DFT results

freestanding (0001)-oriented film of wurtzite AlN (P63mc, 7 cation layers thick), 2×2 lateral cell, 3 adsorbed OH⁻ on the positive polar face and 3 H⁺ on the negative one, 1 Ga on Al sites per 33 Å² in the first cation layer of the positive face | r2SCAN+rVV10 (remark: not checked against measurements; sensitive to the arrangement of H; the k-mesh can miss a band edge) | ionisation potential at the positive polar surface 5.26 eV | IP on the negative side of the polarization 3.37 eV | electron affinity (positive polarization face) 2.69 eV | electron affinity (negative polarization face) 0.79 eV | calculated band gap (counting any surface states) 2.58 eV
W-on-Hf substitution near the interface between an amorphous HfO2 overlayer and a WS2 monolayer, 2.8 Å into the amorphous HfO2 from interface 1, at a site bonded to 6 O, Fermi level at the VBM of monolayer WS2, against bcc W and hcp Hf | r2SCAN+rVV10 (remark: one site in one model; not converged with the cell's size; not checked against measurements) | E_form(q = +2) 1.99 eV | E_form(q = +1) 3.82 eV